Simulation summary

ordered GeSe₀.₅Te₀.₅, free-standing 2D crystal, biaxial in-plane strain ε = -1.5%
functional: hybrid DFT (HSE06)
theoretical band gap: 1.1 eV

Mn2CoSn3 (Cmmm)
functional: PBEsol+DMFT
long-time d-shell moment in the paramagnet (maximum over sites): 2.423 Bohr magnetons
max. instantaneous d moment: 2.871 Bohr magnetons